[rev-vdW-DF2] dissociation of adsorbed Al(CH3)2Cl into adsorbed Al(CH3)Cl and CH3 on Al-terminated Al3Ta(110) with 8.6 preadsorbed Cl atoms per nm², 1.4 nm² cell (remark: this method missed its lab check on clean surfaces' barriers; the layer has a lower arrangement that the search missed; the surface itself rearranges; may include a further rebuilding of the surface; no saddle, and the path may rise further): highest energy on the proposed pathway, relative to the vapor-phase reactant = 0.68 eV
[rev-vdW-DF2] surface reaction AlH(CH3)2(ads) → AlH(CH3)(ads) + CH3(ads) on Al/Rh-terminated RhAl(110) with preadsorbed Rh at a coverage of 15.8 nm⁻², 1.01 nm² cell (remark: this method missed its lab check on clean surfaces' barriers; the barrier may be far too high, as the top wasn't joined to the reactant; no saddle, as the path falls straight to the products): highest energy on the proposed pathway, relative to the vapor-phase reactant = -2.92 eV
[rev-vdW-DF2] decomposition of surface-bound O3 to surface-bound O2 and oxygen adatom on Ir(100) (remark: this method missed its lab check; it probably has a faster way to split; no saddle, as the path falls straight to the products; a reactant or product has no intact minimum): highest energy on the proposed pathway, relative to the vapor-phase reactant = -3.01 eV
[rev-vdW-DF2] dissociation of adsorbed Si2Cl6 into adsorbed SiCl2SiCl3 and Cl on Mo-covered, Si-terminated tetragonal MoSi2(112) (19.4 Mo nm⁻²), 1.24 nm² cell (remark: this method missed its lab check on clean surfaces' barriers; no saddle, as the path falls straight to the products; a reactant or product has no intact minimum; further bonds break past the saddle): highest energy on the proposed pathway, relative to the vapor-phase reactant = -1.93 eV
[rev-vdW-DF2] dissociation of adsorbed Al(C2H5)3 into adsorbed Al(C2H5)2 and C2H5 on Al-terminated Al3Ti(110) with 10.0 preadsorbed Cl atoms per nm², 1.4 nm² cell (remark: this method missed its lab check on clean surfaces' barriers; the layer has a lower arrangement that the search missed; the surface itself rearranges; may include a further rebuilding of the surface; no saddle was found on the path): highest energy on the proposed pathway, relative to the vapor-phase reactant = -0.11 eV
[rev-vdW-DF2] surface reaction Mo((CH3)3CN)2Cl2(a) → Mo((CH3)3CN)2Cl(a) + Cl(a) on Mo(110) with a preadsorbed B density of 24.0 nm⁻², 1.75 nm² cell (remark: this method missed its lab check on clean surfaces' barriers; the barrier may be far too high, as the path may not begin at the reactant's lowest pose; the search may have missed a lower arrangement of the layer; no saddle was found on the path): highest energy on the proposed pathway, relative to the vapor-phase reactant = -2.50 eV
[rev-vdW-DF2] dissociation of adsorbed Si3H8 into adsorbed SiH3SiH2SiH2 and H on W-covered, Si-terminated tetragonal WSi2(112) (18.5 W nm⁻²), 1.24 nm² cell (remark: this method missed its lab check on clean surfaces' barriers; the layer is metastable; no saddle, as the path falls straight to the products; a reactant or product has no intact minimum; further bonds break past the saddle): highest energy on the proposed pathway, relative to the vapor-phase reactant = -6.86 eV